zinc-blende GeSi, N$_\text{i}$ center, ordered approximant, net defect charge -1 e
functional: PBEsol
remark: from a small supercell, whose images affect the defect strongly
N self-force constant along the softest principal axis: 1.9 eV/Å²
on-site force constant of N along the intermediate principal axis: 11.4 eV/Å²
largest eigenvalue of the on-site force-constant matrix of N: 37.4 eV/Å²

H adatom on Ti(0001)
functional: RPBE
remark: the same calculation in r2SCAN+rVV10 missed its lab check on barriers
E$_d$ (hopping, easiest direction): 0.245 eV